| Formula | Symmetry | System | Method | Result |
|---|---|---|---|---|
| BeGePAs | Cc | - | DFT-HSE06 | calculated largest energy gap near the Fermi level 1.389 eV; calculated energy separation between the highest filled and lowest empty states 1.389 eV |
| ordered Hg$_{0.25}$Zn$_{0.75}$S (11$\bar{2}$0) | P3m1 | 9.6 Å thick film | r2SCAN+rVV10 | electron affinity 4.10 eV |
| Y$_{4}$AsSe$_{3}$ | Pm$\bar{3}$m | neutral As self-interstitial (As$_{i}$), 32-atom supercell, elemental reference states | PET-OMat-S (machine-learned potential) | energy of formation 2.70 eV |
| Au$_{3}$Cu$_{2}$In (010) | Cmmm | 6.5 Å thick film | DFT-r2SCAN | surface energy γ 0.75 J m⁻² |
| AgGaO2 | Pna21 | (010) surface, 14.2 Å film | PET-MAD-S 1.6 (machine-learned potential) | surface energy γ 1.17 J m⁻² |
| ordered In$_{0.4}$Ga$_{0.6}$As$_{0.8}$Sb$_{0.2}$ | I$\bar{4}$m2 | - | PET-MAD-S 1.6+D3(BJ) (machine-learned potential) | G$_{H}$ 30.69 GPa; E$_{VRH}$ 78.38 GPa; elastic tensor component C$_{11}$ 105.0 GPa; elastic tensor component C$_{12}$ 25.88 GPa; elastic tensor component C$_{13}$ 43.83 GPa; elastic tensor component C$_{33}$ 89.73 GPa |
| TiNbGe (100) | I4/mmm | 11.2 Å thick film | DFT-HSE06 | density of states N(E) averaged over approximately E$_{F}$ ± 0.2 eV 0.646 states/eV per atom |
| Ta$_{2}$Ru$_{3}$IrAl$_{2}$ | P4mm | - | DFT-r2SCAN | a 3.071 Å; length of lattice vector c 12.36 Å; mass density 12.98 g cm⁻³; mean nearest-neighbor separation 2.637 Å; min. internuclear distance 2.617 Å |
| Y$_{7}$Pd$_{2}$Se$_{2}$ (010) | Imm2 | 15.2 Å thick film | DFT-PBEsol | surface energy γ 1.48 J m⁻² |
| MgPdF$_{4}$ | - | (010) slab, approximately 13 Å in thickness, {110}-oriented in the parent tetragonal frame, chlorine in place of the outermost fluorine | DFT-PBEsol | mean nearest-neighbor separation 2.050 Å; thickness excluding van der Waals radii 13.50 Å; substituent–host nearest-neighbor distance in the film 2.365 Å |
| Mo2S3Te | P2/m | sheet, 3 layers | SCAN+rVV10 | calculated energy band gap 0.80 eV |
| CsRbTlSb (010) | Imm2 | 12.4 Å thick film | TM | electron affinity 1.66 eV |
| Ta$_{4}$WC$_{5}$ | - | (100) slab, parent-cubic {211} orientation, thickness of about 14 Å, with replacement of the outermost tantalum by niobium | DFT-PBEsol | vacuum work function 4.05 eV |
| ZrAuAl2 | P4/mmm | Zn substituting for Al, 1 in 16 | r2SCAN+SOC | density of states N(E) averaged over approximately E$_{F}$ ± 0.4 eV 0.376 states/eV per atom |
| Mg3PdGa2Al3 | P-62m | (10-10) surface, 17.8 Å film | DFT-PBEsol | vacuum work function 4.01 eV |
| CuGaSi$_{2}$O$_{6}$ | R3 | neutral missing O atom (v$_{O}$) (next to 1 Cu and 2 Si), 40-atom supercell, elemental reference states | DFT-r2SCAN | energy of formation 4.56 eV |